Computed values

crystal & case & functional & remark & calculated undoped host band gap [eV] \\
\hline
O-substituted AlN (P63mc, N-site dopant fraction 1.39%, dopant density 6.7×10²⁰ cm⁻³) & regularly spaced neutral dopants, constrained to the pristine r2SCAN cell, no SO coupling & HSE06 on r²SCAN geometries & not checked against measurements & 5.582 \\